- InGaZnO4 (amorphous, low density, 5.53 g/cm³), O atom (bonded to 3 In and 1 Zn; 3.37 Å from the defect) at interstitial H (charge -1; as H on metal; nearest metals Zn at 1.7 Å, In at 1.9 Å, Zn at 3.0 Å, Ga at 3.3 Å and Ga at 3.5 Å): DFT-r2SCAN (remark: such values missed their lab check; a learned potential made the glass; usually not the lowest form at this charge) quadrupole coupling C_Q of ¹⁷O -2.18 MHz, field-gradient asymmetry η 0.08